Within SCAN+rVV10, half-Heusler RhScTe is found to have a formation energy of -1.25 eV/atom.

CaSr₃K₂Rb₂P₄ in Fmm2, #42 was studied in MACE-MPA-0+D3(BJ) (machine-learned potential), where its formation energy equals -0.75 eV/atom.

Within hybrid DFT (HSE06), Ir₃Rh₃V₂ in P6̄m2, #187 (remark: doubtful: it includes the strain energy of another functional's geometry) is found to have a formation energy of -0.56 eV/atom.

half-Heusler TiCoAs in F-43m was studied in DFT (r2SCAN), where its formation energy equals -0.89 eV/atom.

Within SOGGA, Mg₂SrAs₂ in P3̄m1, #164 is found to have a formation energy of -0.90 eV/atom.

Ba2SrSc in F-43m was studied in LAK, where its formation energy equals 0.30 eV/atom.

Within DFT (r2SCAN), In4P2AsSb in R3m is found to have a formation energy of -0.30 eV/atom.

In₂CdSiAs₄ in I4̄2m, #121 was studied in DFT (r2SCAN), where its formation energy equals -0.30 eV/atom.

Y₂C in Cmcm, #63 was studied in DFT (PBEsol), where its formation energy equals -0.25 eV/atom.

B₃AlN₂As₂ in Cm, #8 was studied in DFT (r2SCAN), where its formation energy equals -0.26 eV/atom.

PtSr₂Se in P4/mmm, #123 was studied in DFT (PBEsol), where its formation energy equals -1.24 eV/atom.

In the lab, GeO2 (phase not stated) shows a formation enthalpy of -580 kJ/mol (298 K). Within DFT (r2SCAN), alpha-PbO2-type GeO₂ is found to have a formation energy of -1.78 eV/atom.